{"compound": "the gas-phase abstraction Ru(C6H6)(chd) + OH → Ru(cyclo[CH2CHCHCHCHCH])(C6H6) + H2O", "system": "chd: 1,3-cyclohexadiene", "method": "PW6B95-D3(BJ)//ωB97X-D3(BJ)", "remark": "the same calculation in ωB97M-V missed its lab check on transition metals' reaction enthalpies", "reaction enthalpy at 298 K [kJ/mol]": -139.8}
{"compound": "the reaction Mo(CH2CHCH2)4(g) + 12 H2O(g) → Mo(s) + 12 CO(g) + 22 H2(g)", "method": "optB88-vdW//rev-vdW-DF2", "remark": "this method missed its lab check, putting depositions too far uphill", "electronic reaction energy [eV]": 18.34, "reaction free energy with each gas at 1 bar (200 °C) [eV]": 0.37, "reaction free energy with each gas at 1 bar (300 °C) [eV]": -2.40, "reaction free energy with each gas at 1 bar (400 °C) [eV]": -5.22}
{"compound": "TiN (100), bare", "system": "bis(ethylcyclopentadienyl)ruthenium adsorbed on a full inhibitor layer of isopropanol (bound by iPrOH → C3H7O* + ½ H2; 5.0 per nm²), 1.78 nm² cell, gas at 10 Pa", "method": "transition-state theory on rev-vdW-DF2//r2SCAN+rVV10", "remark": "not checked against measurements; its electronic state is in doubt; with estimated vibrations", "log10 of the equilibrium fractional coverage by the intact molecule, ignoring reactions (250 °C)": -10.3}
{"compound": "gas-phase reaction Al(iPr)3 → Al(iPr)2 + iPr", "method": "a collision-limit estimate on PBE0-D3(BJ)", "remark": "not checked against measurements", "log10 of an upper bound on the high-pressure rate constant in s⁻¹ (200 °C)": -10.7, "log10 of an upper bound on the high-pressure rate constant in s⁻¹ (300 °C)": -5.4, "log10 of an upper bound on the high-pressure rate constant in s⁻¹ (400 °C)": -1.6}
{"compound": "cobalt disilicide", "space_group": "Fm-3m, no. 225", "system": "freestanding 0.61-nm-thick (111)-oriented thin film, 6 atomic layers, both faces Si-terminated and cut 0.77 Å above the next Co layer, with 8.2 N atoms/nm² adsorbed in an ordered layer on the top face, 300 K, current along [10-1]", "method": "r²SCAN", "remark": "not checked against measurements; the adsorbed layer is unstable against desorbing as molecules", "ballistic conductance per width [G₀/nm]": 5.11, "ballistic conductance per cross-sectional area [×10¹⁵ S/m²]": 0.645, "ratio to the bulk's ballistic conductance per area": 0.808, "ratio to the bulk's conductivity (at the same constant relaxation time)": 0.409, "ratio to the clean film's ballistic conductance (along the same crystal direction)": 0.607}
{"compound": "gas-phase reaction Ti(NEt2)(OMe)3 → TiH(OMe)3 + EtN=CHMe", "method": "r2SCAN-D4//PBE0-D3(BJ)", "remark": "not checked against measurements", "reaction enthalpy at 298 K [kJ/mol]": 173.4}
{"compound": "arsenic selenide", "space_group": "C2/m, no. 12", "system": "substitutional W impurity at the As site (W(As)), on the 4i site with 6 Se neighbours at a mean 2.68 Å", "method": "r2SCAN+rVV10", "remark": "this charge state isn't settled", "distance from the W atom to its nearest neighbour, As (charge -1) [Å]": 2.58, "displacement of the W atom from the lattice site (charge -1) [Å]": 0.56, "distance from the W atom to its nearest neighbour, As (charge -3) [Å]": 2.41, "displacement of the W atom from the lattice site (charge -3) [Å]": 0.49}
{"compound": "Mo(O2CH)⁺ + O2CH + 2e⁻ channel in electron ionization of gas-phase Mo(O2CH)2", "method": "r2SCAN-D4//ωB97X-D3(BJ)", "remark": "not checked against measurements", "thermochemical threshold energy at 0 K [eV]": 11.95}
{"compound": "reduced-density amorphous InGaZnO4 (ρ = 5.24 g cm⁻³)", "system": "O atom (bonded to 1 In, 1 Ga and 1 Zn; 3.39 Å from the defect) at an O vacancy (charge 0; the missing O was bonded to 2 In and 2 Zn; nearest metals In at 1.7 Å, Zn at 1.9 Å, In at 2.1 Å, Zn at 2.1 Å and Ga at 3.4 Å)", "method": "HSE06 on r2SCAN geometries", "remark": "such values missed their lab check; a learned potential made the glass; the sign means little, as η is near 1", "quadrupole coupling C_Q of ¹⁷O [MHz]": 3.33}
{"compound": "zinc blende Si0.5Ge0.5", "space_group": "F-43m, no. 216", "system": "vacancy-Ga pair (v(Si)–Ga(Si)), an ordered alloy, net spin 1 μB at charge 0 and 0 μB at charge -1", "method": "HISS", "remark": "the same atoms are lower as another defect; the spin is unsure; may be a broken-symmetry spin state; such values missed their lab check", "vertical emission energy if radiative (electron capture at charge 0) [eV]": 0.66, "vertical photoionization energy (electron release from charge -1) [eV]": 1.09, "vertical emission energy if radiative (hole capture at charge -1) [eV]": 0.27, "vertical photoionization energy (hole release from charge 0) [eV]": 0.69}
{"compound": "Ge(100)-(2×1), with one OH and one H on each dimer, and every OH on the same side of the row", "system": "band of the bend of GeH bonded to three Ge (8 modes per cell), 1.3 nm² cell", "method": "PBEsol", "remark": "not checked against measurements", "infrared intensity (per cell, field normal to the surface) [km/mol]": 2.9}
{"compound": "ordered Hf0.5Zr0.5O2", "space_group": "Pc, no. 7", "system": "O-Si pair (O(i)–Si(Hf)), polar orthorhombic phase, Hf and Zr in alternate (001) planes, charge 0, C1 symmetry, atom: the defect's O, with 1 O, 1 Si and 1 Zr as neighbours", "method": "r²SCAN", "remark": "the structure may be metastable in r2SCAN", "on-site force constant (stiffest axis, with all other atoms held) [eV/Å²]": 37.1, "on-site force constant (middle axis, with all other atoms held) [eV/Å²]": 17.2, "on-site force constant (softest axis, with all other atoms held) [eV/Å²]": 4.52}
{"compound": "gas-phase reaction InMe2(NEt2) → InMe2(NHEt) + C2H4", "method": "transition-state theory on ωB97M(2)//PBE0-D3(BJ)", "remark": "not checked against measurements", "log10 of the high-pressure rate constant in s⁻¹ (200 °C)": -15.9, "log10 of the high-pressure rate constant in s⁻¹ (300 °C)": -10.7, "log10 of the high-pressure rate constant in s⁻¹ (400 °C)": -7.1}
{"compound": "OH-terminated wurtzite ZnO(0001) (5.6 bridging OH nm⁻²)", "system": "band of the bend of OH bonded to Mo and Zn (the higher in wavenumber of 2 such; one mode per cell) at the reacting site after the step O-H* + MoO2Cl2 → O-MoO2Cl* + HCl, 1.1 nm² cell", "method": "rev-vdW-DF2", "remark": "not checked against measurements; the slab has an unscreened polarization field; the product may have lower forms", "infrared intensity (per cell, field normal to the surface) [km/mol]": 13}
{"compound": "Cl-covered Si(001)-2×1", "system": "band of the Ge-Cl stretch of Cl bonded to Ge (one mode per cell) at the reacting site before the step SiCl2(g) + Cl* → SiCl3* (at a surface Ge atom next to Si), 2.4 nm² cell", "method": "r2SCAN+rVV10", "harmonic wavenumber [cm-1]": 399}
{"compound": "bare (100) facet of CaO", "system": "reaction Ca(Me2amd)* + H(Me2amd)(g) → Ca(Me2amd)2* + H* (on O) (Me2amd = N,N'-dimethylacetamidinate) at a top Ca atom (originally bonded to 5 O), 1.37 nm² cell", "method": "ωB97M-V//r2SCAN+rVV10", "remark": "not checked against measurements; a state may be metastable", "reaction energy of the ligand's uptake [eV]": -1.21}